First-principles data

r²SCAN run on Li₂Cu₃Al in P6₃/mmc finished: energy of formation = -0.12 eV/atom
HSE run on HfW2O8 in C2/c finished: volume = 13.2 Å³/atom
r²SCAN run on La5Ge3N in P63/mcm finished: net moment = 0.00 μB/atom
rev-vdW-DF2 run on SrWON₂ in P3₁ finished: volume = 12.9 Å³/atom
r²SCAN run on Cs₃As₇ in Cmc2₁ finished: density = 3.66 g/cm³, energy above competing phases = 59 meV/atom, cohesive energy = 2.66 eV/atom
r²SCAN+rVV10 run on gallium(III) antimonide in Pbam, (100) face finished: ionization energy = 4.71 eV; vs measured: GaSb (F-43m): ionisation energy = 4.91 eV
r²SCAN+rVV10 run on TmS in Fm-3m finished: density = 8.55 g/cm³, states at Fermi level = 0.40 per eV per atom
r²SCAN run on ordered Sc₀.₁₂₅Ga₀.₈₇₅N in Cm finished: static permittivity = 10.5
r²SCAN+D4 run on LiPt4Te4 in R-3m finished: net moment = 0.00 μB/atom
r²SCAN+U+rVV10 run on Cu(BF₄)F in C2/c finished: density = 3.43 g/cm³, energy above competing phases = -39 meV/atom
HSE run on skutterudite Ge₃Ir₂Se₃ finished: calculated least direct gap = 1.40 eV
r²SCAN+D4, with independent particles run on NbGaSi in I41/amd finished: film's extinction coefficient k at 365 nm = 2.79, film's refractive index n at 365 nm = 3.94
r²SCAN, of the electrons alone, at long wavelengths run on Ra6Hf5TiO18 in C2/m finished: birefringence = 0.002, refractive index = 2.154
phonons at Γ and the response to a field (r²SCAN+rVV10) run on AgCd₂InS₄ in Cm finished: static permittivity, as AMSET was given it = 9.7, polar phonon's effective energy = 29 meV
r²SCAN run on Ba₃FeMoTcO₉ in P4mm finished: density = 6.73 g/cm³, energy above competing phases = 33 meV/atom, cohesive energy = 5.71 eV/atom, states at Fermi level = 0.25 per eV per atom
r²SCAN run on ZrGe in Cmcm finished: density = 7.25 g/cm³, energy above competing phases = 12 meV/atom, cohesive energy = 5.65 eV/atom, states at Fermi level = 0.29 per eV per atom